Simulation summary

According to r2SCAN with HSE06 band edges, Cd2SeTe(001) with an Er3Si5 overlayer (remark: this method failed a lab check: a barrier's change between two contacts on one III–V crystal; this method failed a lab check: a barrier's change between two nitrides or other such compounds on Si or Ge; 4f levels left out) has an electron barrier height of -0.47 eV and a hole barrier height of 1.57 eV.

According to r2SCAN with HSE06 band edges, Al_Ge in BaGeOF4 (#57) (growth conditions most conducive to defect formation) (remark: further charges may be stable) has a formation energy with the Fermi level at midgap of 0.57 eV.

At the HSE06 + spin-orbit coupling level, electrons as charge carriers in ordered ZnTe0.8Se0.2 (#156) shows a peak relaxation-time-normalized power factor at 300 K of 1.5 ×10¹⁰ W/(m K² s), a peak relaxation-time-normalized power factor at 600 K of 3.1 ×10¹⁰ W/(m K² s) and a peak relaxation-time-normalized power factor at 900 K of 4.5 ×10¹⁰ W/(m K² s).

At the r2SCAN + spin-orbit coupling level, PdFe2Hf3 (#123) shows a MAE/V of 0.74 MJ/m³ and a magnetic anisotropy ΔE of 0.23 meV per magnetic atom.

According to r2SCAN, K2Ir(IO3)6 (R-3) has an absolute value of eQV_zz/h at the iridium nucleus of 692 MHz and a highest NQR transition frequency for Ir of 346 MHz.

At the r2SCAN level, a neutral Si vacancy in LaFe9Si4 (I4/mcm) (Si-rich) shows a formation energy of the unrelaxed defect of 3.07 eV.

At the r2SCAN with HSE06 band edges level, Re on Ta's site in B-Ta2O5 (C2/c) (in the growth that favours it most) shows a defect formation energy at the valence band maximum (q = -4) of 17.55 eV.

At the HSE06 level, As_Zn in alpha-Zn2BaAs2 (Wyckoff position 4c at (0.05, 0.25, 0.62)) shows a (0/+) level relative to the valence band maximum of 0.28 eV, a (0/+) level's depth below the conduction band minimum of 0.50 eV, a (−/0) level relative to the valence band maximum of 0.40 eV and a (−/0) level's depth below the conduction band minimum of 0.38 eV.

According to r2SCAN, Lu3Pt (Pnma) has a principal component of the electric field gradient at the platinum site of 24.4 ×10²¹ V/m² and a (Vxx − Vyy)/Vzz at the Pt site of 0.46.

At the r2SCAN+rVV10 with HSE06 band edges level, Fd-3m C(100) on Fm-3m NiO(100) shows a VBO (C relative to NiO) of 0.31 eV and a CBO (C relative to NiO) of 1.00 eV.

According to r2SCAN + spin-orbit coupling, tungsten telluride (#187) (remark: The undoped crystal's own electrons and holes change the coefficient by 10 μV/K or more up to 10¹⁹ per cm³ at 900 K, and the second set's often at heavier doping and lower temperature too. Those values hang on the gap, and on giving electrons and holes the same relaxation time. r2SCAN usually makes a gap too narrow) has a thermoelectric power of the undoped crystal parallel to the c axis at 600 K of -816 μV K⁻¹.

At the r2SCAN level, NiPt3 (P-6m2) shows a DOS at EF of 0.88 per eV per atom.

At the DD-RSH-CAM level, Va_Sb in Al2Ca5Sb6 (#55) (Wyck. 4h, x/a = 0.02, y/b = 0.4, z/c = 0.5) shows a (0/+) level relative to the valence band maximum of 0.38 eV, a (0/+) level's depth below the conduction band minimum of 0.24 eV, a (−/0) level relative to the valence band maximum of 0.47 eV and a (−/0) level's depth below the conduction band minimum of 0.15 eV.

At the r2SCAN+rVV10 level, Sc(10-10)/single-layer SnS (remark: the sheet didn't stay whole) shows a monolayer–substrate separation of 1.53 Å.

At the r2SCAN+U level, a chemically disordered alloy of CaV0.125Ti0.875O3 (#62) shows a mixing energy per atom (ΔE_mix) of 2.0 meV/atom, a regular solution parameter Ω of 0.090 eV per shared site and a net spin magnetic moment per atom of 0.00 Bohr magnetons per atom.

At the r2SCAN level, K2AuI5O15 (#36) shows a principal component of the electric field gradient at the gold site of 15.6 ×10²¹ V/m² and a (Vxx − Vyy)/Vzz at the Au site of 0.12.

According to r2SCAN, AlMnY2C (#123) has a Néel temperature of 610 K, a mean-field ordering temperature of 1110 K and a width of the magnon spectrum of 243 meV.

At the HSE06 level, Si vacancy in Ca4Si2O7F2 (P21/c) (site 4e at 0.23 0.19 0.63) shows a (2+/3+) level relative to the valence band maximum of 0.19 eV.

According to r2SCAN + spin-orbit coupling, Ni2Rh3Ir2 (P-1) has an orbital moment of Ni with magnetisation in the [0 −0.40 1] direction of 0.024 Bohr magnetons, an orbital moment of Ir with magnetisation in the [0 −0.40 1] direction of -0.012 Bohr magnetons, an orbital moment of Ni with magnetisation in the [1 0.09 0.15] direction of 0.042 Bohr magnetons and an orbital moment of Ir with magnetisation in the [1 0.09 0.15] direction of -0.013 Bohr magnetons.

According to r2SCAN, thermessaite (K2AlSO4F3) (300 K) has a heat-capacity-weighted phonon–phonon linewidth in per cent of frequency of 3.9.

According to r2SCAN, ZnRhMg6Ba2 (#166) has a V/N of 28 Å^3/atom.

According to r2SCAN, AuPdRhV (#99) has a mean-field ordering temperature of 249 K and an asymptotic Curie temperature of 223 K.

At the r2SCAN level, BaZn2P2O8 (#14) (300 K) shows a grain-interior phonon thermal conductivity parallel to a at 100 nm grain size of 1.1 W m⁻¹ K⁻¹, a lattice thermal conductivity along the b axis within a single 100 nm grain of 1.1 W m⁻¹ K⁻¹ and a lattice contribution to the thermal conductivity along c within one grain of size 100 nm of 1.2 W m⁻¹ K⁻¹.

According to r2SCAN, the Mössbauer hyperfine parameters of 193Ir in IrFe5 (#65) has a quadrupole splitting ΔEQ of Ir of -0.31 mm/s, a principal component of the electric field gradient at the iridium site of -1.90 ×10²¹ V/m² and a (Vxx − Vyy)/Vzz at the Ir site of 0.61.